Calculated properties

formula, symmetry, system, functional, remark, result
formation of gas-phase Yb2(C5H5)4(NH2)2 from crystalline Yb2(C5H5)4(NH2)2, -, "molecular crystal, space group I222", rev-vdW-DF2, this method missed its lab check on differences between like compounds, change in zero-point energy on sublimation -4.7 kJ/mol
wurtzite GaN, P63mc, "P on N's site next to interstitial N, charge 0, spin 1/2, about Cs symmetry, nucleus: Ga with 3 N at 1.92 to 1.93 Å and 1 P at 2.17 Å, 2.17 Å from the atom with the most spin", DD-PBE0 on HSE06 geometries, the isotropic part lacks core polarization, isotropic ⁶⁹Ga hyperfine coupling a -56.8 MHz; axial ⁶⁹Ga hyperfine coupling b (A∥ = a + 2b) -3.73 MHz
alpha-alumina, R-3c, "C–vacancy complex (C_O–V_O), net spin 0 μB at charge +2 and 1 μB at charge +1, in a metastable form at charge +1", r²SCAN + one-dimensional multiphonon theory with HSE06 coupling, "it has rearranged away from the named sites; a lower electronic state was found; the carrier changes its orbital on the way; such values missed their lab check badly, and real capture can be far faster", direct multiphonon capture cross-section at 300 K (hole capture at charge +1) 1.1e-19 cm²
a-InGaO (In:Ga = 1:2), -, "O atom (bonded to 1 In and 2 Ga; 2.33 Å from the defect) at an O vacancy holding two H (charge +2; as one H on metal and a hydroxyl; the missing O was bonded to 2 In and 1 Ga; nearest metals Ga at 1.9 Å, In at 2.7 Å, Ga at 3.0 Å, Ga at 3.2 Å and In at 3.4 Å)", DFT (r2SCAN), such values missed their lab check; a learned potential made the glass, quadrupole coupling C_Q of ¹⁷O 4.54 MHz; field-gradient asymmetry η 0.17